Simulation summary

[r²SCAN] Ca2Ga3Pt4Zn [P-4m2]: states at Fermi level with spin-orbit coupling = 0.36 per eV per atom
[r²SCAN] MgScHf2N4 [Imma]: states at Fermi level with spin-orbit coupling = 0.14 per eV per atom, cohesive energy with spin-orbit coupling = 6.50 eV/atom
[r²SCAN] Y2Pt4Al3 [Cmce]: states at Fermi level with spin-orbit coupling = 0.47 per eV per atom, cohesive energy with spin-orbit coupling = 5.63 eV/atom
[r²SCAN] AgAuY [Cmcm]: states at Fermi level with spin-orbit coupling = 0.35 per eV per atom
[r2SCAN+rVV10] Ca2La2NSb2 [I4/mmm]: states at Fermi level with spin-orbit coupling = 0.47 per eV per atom
[r²SCAN] InNbPt6 [P4/mmm]: states at Fermi level with spin-orbit coupling = 0.15 per eV per atom
[r2SCAN+rVV10] SbTe3Ti3 [P63/m]: states at Fermi level with spin-orbit coupling = 0.39 per eV per atom
[r²SCAN] Cr4RuPt [F-43m]: states at Fermi level with spin-orbit coupling = 0.53 per eV per atom, cohesive energy with spin-orbit coupling = 4.08 eV/atom
[r²SCAN] La8Ir4Ag [C2/m]: states at Fermi level with spin-orbit coupling = 0.72 per eV per atom
[r²SCAN] CoGaPtSc [F-43m]: states at Fermi level with spin-orbit coupling = 0.26 per eV per atom
[r²SCAN] Cu5Pt6Zr [Cmmm]: states at Fermi level with spin-orbit coupling = 0.38 per eV per atom, cohesive energy with spin-orbit coupling = 5.09 eV/atom
[r²SCAN] Ag2BaSn2 [I4/mmm]: states at Fermi level with spin-orbit coupling = 0.49 per eV per atom